DFT results

crystal & space group & system & functional & result \\
\hline
TiSi₄C₅ & No. 156 & - & DFT-PBEsol & static dielectric constant 14 \\
Y2FeZnC & P4/mmm & +3.6% uniaxial strain along [110], other dimensions held & DFT-HSE06 & lowest optical phonon at the zone centre (negative if imaginary) 55.59 cm⁻¹ \\